Calculated properties

r²SCAN predicts that Pd3 Pt4 Rh1 (space group I4/mmm, no. 139) has an average QTAIM charge of Rh of 0.26 e, an average QTAIM charge of Pd of 0.12 e and an average QTAIM charge of Pt of -0.16 e.